Calculated properties

crystal; symmetry; method; result
Sc8CoGa3; P63mc; r²SCAN; "EFG Vzz (Co) 1.99 ×10²¹ V/m²; asymmetry parameter η of the Co EFG tensor 0.00; magnitude of e²qQ/h at the Co site 20.2 MHz; highest nuclear quadrupole resonance frequency of cobalt 4.33 MHz; EFG Vzz (Ga) 3.72 ×10²¹ V/m²; asymmetry parameter η of the Ga EFG tensor 0.47"
InMg2; Pnma, No. 62; r²SCAN; "average QTAIM charge of Mg 1.29 e; average QTAIM charge of In -2.58 e"
CoF6Li; P-1, No. 2; r2SCAN+U shifted to the HSE06 gap; "absorption threshold for vertical transitions at α = 1 μm⁻¹ 2.86 eV; calculated E_onset − Eg 0.06 eV; absorption threshold for vertical transitions at α = 10 μm⁻¹ 2.96 eV; α_dir(589 nm) 0.00 per μm; ideal solar cell efficiency η (thickness L = 0.5 μm, direct absorption) 6.2 %"
Au2Ba2Sr3; C2/m, No. 12; r²SCAN; magnetic moment per atom 0.06 μB per atom